With PBEsol+D3, we obtain for triclinic S4 Se2 Sn3 [No. 2] an effective mass of electrons of 0.34 m_e.